Compound	Symmetry	System	Functional	Remark	Result	expt.
NaLi3H4	Pm-3m	-	GGA-PBEsol	-	formation enthalpy -0.33 eV/atom	-
barium disilicide	P6/mmm	(11-20)-oriented surface, film thickness 16.4 Å	GGA-PBEsol	-	near-Fermi-level density of states (DOS, window half-width ≈ 0.2 eV) 0.433 states/eV per atom	-
As4Se5S	-	sheet	PET-OMat-S+D3(BJ) (machine-learned potential)	-	E_mix (reference: As2S3 and As2Se3 sheets of the same type) 3.674 meV per atom	-
germanium phosphide	-	neutral Ge vacancy (V_Ge) (site 2 of 3) in a sheet, supercell size: 36 atoms	HSEsol	doubtful: differences from other cells or methods may come from unequal k-meshes, smearings or other settings	calculated widest gap in the density of states around EF 0.460 eV; calculated HOMO-LUMO gap 0.460 eV; total spin magnetic moment of the cell 2 Bohr magnetons; maximum local spin moment 0.349 Bohr magnetons	-
D0a MoNi3	-	(1 0 0)-oriented surface, film thickness 6.4 Å	PW91	-	electron work function 4.78 eV	-
Ge2STe	R3m	(11-20)-oriented surface, film thickness 4.0 Å	HSE06@PBE	-	ionization energy 5.18 eV	-
ceria (CeO2)	Fm-3m	neutral Ce vacancy (V_Ce), supercell size: 24 atoms	GGA-PBEsol	-	calculated widest gap in the density of states around EF 1.658 eV; calculated HOMO-LUMO gap 0.000 eV	undoped CeO2 (Fm-3m): band gap = 3.2 eV (bulk)
dinickel germanide	P63/mmc	-	GGA-PBEsol	-	formation enthalpy -0.34 eV/atom	Ni2Ge (Pnma): formation enthalpy = -111 kJ/mol
S2Se2TaW	P-6m2	-	PBE+D3(BJ)	-	a-axis length 3.291 Å; lattice constant c 12.33 Å	-
NbO6Sr2Ti	I4/m	-	MACE-MPA-0 (machine-learned potential)	-	average volume per atom 12.9 A^3/atom	-
SrCaIr3O8	R3m	-	optB86b-vdW	-	calculated VBM–CBM gap 0.00 eV	-
In4SeS3	Pm-3m	-	DFT-LDA	-	B0 69 GPa	-
HfNZr	Pmn21	Nb incorporated on the Zr sublattice (Nb_Zr), sublattice concentration 1/8	DFT-LDA	doubtful: it includes the strain energy of another functional's geometry	substitution energy E_sub 0.51 eV	-
double perovskite Ba2NaO6Os	-	neutral Ba vacancy (V_Ba), supercell size: 30 atoms	HSE06 hybrid DFT	-	total spin magnetic moment of the cell 0.932 Bohr magnetons; maximum local spin moment 0.306 Bohr magnetons	-
Cd2SSe	R-3m	(11-20)-oriented surface, film thickness 5.9 Å	r2SCAN meta-GGA	-	electron work function 5.04 eV	-
GeO4Sn	P21/c	(0 1 0)-oriented surface, film thickness 9.3 Å	SCAN	-	ionization energy 8.55 eV	-